Calculated properties

ωB97M-V/SMD//B3LYP-D4 gives the attack of HF$_{2}$⁻ in water that breaks the Si-Si bond of Si(OSiH$_{3}$)(SiH$_{3}$)$_{2}$-SiH$_{3}$ (a model cluster for native-oxide-covered silicon) (1 M etchant, +3 explicit H2O, direct reaction, no adduct formed) (remark: this method missed its lab check) a complexation free energy at 25 °C (reactant complex minus separated reactants) of 32.8 kJ mol⁻¹, a G$_{rel}$ of TS1 (Si-F formation, Si-Si scission, H transfer, T = 25 °C, isolated reactants as zero) of 95.3 kJ mol⁻¹, a Gibbs free energy of the intermediate (bond cleaved, new group on the central atom) relative to the separated reactants at 25 °C of 74.3 kJ mol⁻¹ and a ΔG$_{PC}$ relative to isolated reactants (T = 25 °C) of -92.7 kJ mol⁻¹.
LAK + defect scattering theory predicts that a substitutional Ga impurity in Rh (#225) has a residual resistivity increase per at.% of defects, dilute limit of 3.14 μΩ cm per at.%.